First-principles data

Within PET-OMAD-S (machine-learned potential), Mg2SrAs2 in P-3m1 is found to have an average volume per atom of 25 Å3/atom.